| crystal | space group | theory | nearest neighbours (Co–O) [Å] | nearest neighbours (Ba–O) [Å] |
|---|---|---|---|---|
| Ba5Co5O14 | C2 | r2SCAN+U | 1.74 | 2.63 |